Computed values

crystal  symmetry  theory  remark  mixing enthalpy with respect to P63mc ZnS and P63mc ZnSe [meV per atom]
ordered ZnSe₀.₅S₀.₅  Cm, #8  HSE06  doubtful: it includes the strain energy of another functional's geometry  5.622
Zn₃Se₂S  Cmc2₁, #36  SOGGA11  -  3.482